Computed values

* WNbSiC3 in P3m1: r²SCAN-L theoretical E_g 0.0 eV